Cu6W5S10Br6 (Cm) by an independent-particle absorption spectrum (r2SCAN+rVV10, shifted to HSE06's gap) → birefringence (λ = 589 nm) 0.503, 589 nm refractive index 2.92, calculated blueshift of the optical absorption onset from the electronic band gap 0.48 eV
MoTc2C (R-3m) by r2SCAN → heat of formation 0.05 eV per atom
LiRh2B2 (I41/amd) by r2SCAN → ρ 7.15 g cm⁻³, E_coh 5.24 eV per atom, DOS at EF 0.339 per eV per atom
Bi4Re2O13 (P21) by r2SCAN → volume 16.6 Å³/atom
ordered Na0.5Li2.5Sn (I-42d) by r2SCAN → heat of formation -0.33 eV per atom
BiHg2F5 (Pmc21) by an optimally tuned hybrid (PBE-based) → tuned short-range exact-exchange admixture 49.0 %, Wannier spread Ω of the orbital used for tuning 2.22 Å²
AgYS2 (I41md) by r2SCAN, averaged at 300 K → direction-averaged hole mass 0.604 m₀
CsBaF3 (Cmcm) by HSE06 → calculated bandgap energy 7.95 eV
BaIn3Ge (I4mm) by r2SCAN → spectral width of the hyperbolic region 0.00 eV, chroma 2, CIE 1976 lightness (L*) 83, a* -1, colour coordinate b* -1, minimum plasma frequency over polarization directions 1.85 eV
CsBrCl4 (P-1) by r2SCAN+rVV10 → volume 31.2 Å³/atom
Ti6AgCd (Pm-3) by r2SCAN → net spin moment 0.00 Bohr magnetons per atom
HgScO2 (R-3m) by r2SCAN+rVV10 → net spin moment 0.00 Bohr magnetons per atom
CdGeN2 (cadmium germanium nitride) (P41212) by GW (G0W0 from r2SCAN) → calculated bandgap energy 2.15 eV
KCu4P2 (R-3m), wavelength: 633, thickness: 10 by PBE, for the best-conducting or the mean polarisation → ħω_p of the lowest plasmon (most conductive polarisation or polarisation average) 1.33 eV
LiI3·2H2O (P1) by r2SCAN+rVV10 → total (electronic + ionic) dielectric constant 8.3
MgHgO2 (R-3m), temperature: 300, bands: hse06, doping: 19 by Boltzmann transport with scattering in proportion to the density of states (r2SCAN's bands fitted to HSE06's, with spin-orbit coupling) → n-type Seebeck coefficient S (10¹⁹ cm⁻³, 300 K, DOS-proportional scattering) -340 uV/K, thermoelectric power for 10¹⁹ holes/cm³ at 300 K in the DOS scattering model 313 uV/K
C15 LuRh2 by r2SCAN → net spin moment 0.00 Bohr magnetons per atom
NbNi2Ir (Pmmn), wavelength: 633, thickness: 10 by r2SCAN, from the optical spectrum → free-carrier plasma energy 2.48 eV
CaPbF6 (calcium hexafluoroplumbate) (R-3) by r2SCAN+rVV10 → volume 15.5 Å³/atom
Pt2Ga3 (P-3m1) by r2SCAN, from the Fermi surface → average Drude plasma frequency 5.29 eV
KCuO2 (potassium cuprate(III)) (Cmcm) by r2SCAN → ρ 2.83 g cm⁻³, E_hull (compound itself excluded from the hull) 76 meV per atom
Sc2Bi (I4/mmm) by PBE → net spin moment 0.24 Bohr magnetons per atom
BaMg2Pb2 (P4/nmm) by r2SCAN → flat-surface solar absorptance 46 %, plasmonic quality factor −ε1/ε2 at 300 nm 0.64, power reflection coefficient at 300 nm 54 %, luminous transmittance in daylight (10 nm film) 19 %, polarised reflectance contrast ΔR at 300 nm 0 points
Y2MgO4 (Fd-3m) by r2SCAN → net spin moment 0.00 Bohr magnetons per atom